According to DLPNO-CCSD(T)/CBS//B3LYP-D4 plus ωB97M-V/SMD solvation, the H₃PO₄-promoted aqueous-phase hydrolysis of the Si-O linkage in the Si(OH)F₂-OSiH₃ cluster representing SiO₂ (3 further explicit waters, etchant at 1 mol/L, associative path) (remark: this method missed its lab check) has a free energy of the Si–O bond-breaking transition state TS4 relative to the isolated reactants at 25 °C of 73.1 kJ/mol and a ΔGPC relative to isolated reactants (T = 25 °C) of 47.6 kJ/mol. According to optB88-vdW//rev-vdW-DF2, BCl₃(ads) on Rh(211) (remark: the same calculation in rev-vdW-DF2 missed its lab check on binding energies) has a harmonic free energy of adsorption at 10 Pa and 200 °C of -0.52 eV, a harmonic free energy of adsorption at 10 Pa and 300 °C of -0.27 eV and a harmonic free energy of adsorption at 10 Pa and 400 °C of -0.03 eV. According to DFT-r2SCAN, a Ga atom (bonded to 4 O; to 5 O without the defect; 2.14 Å from the defect) at an O vacancy (charge +2; the missing O was bonded to 2 Ga and 2 Zn; nearest metals Ga at 2.1 Å, Zn at 2.2 Å, Zn at 2.3 Å, Ga at 2.3 Å and In at 3.4 Å) in InGaZnO₄ (amorphous, quench rate = 3 K/ps) (remark: such values missed their lab check; a learned potential made the glass) has a NQCC C_Q for Ga-71 of 21.6 MHz and a quadrupolar asymmetry parameter ηQ of 0.40. At the HSE06 + Boltzmann transport with a constant mean free path level, Ba2Mg3Si4 (space group C2/m) (r2SCAN structure, axes b < a < c) (remark: not checked against measurements) shows an orbital magnetoresistance with the field perpendicular to the current (three-axis average, field × mean free path = 100 T nm) of 7.9 %, an orbital magnetoresistance with the field perpendicular to the current (three-axis average, field × mean free path = 1000 T nm) of 230 %, a three-axis-averaged longitudinal orbital magnetoresistance at Bλ = 100 T·nm of 3.6 % and a three-axis-averaged longitudinal orbital magnetoresistance at Bλ = 1000 T·nm of 48 %.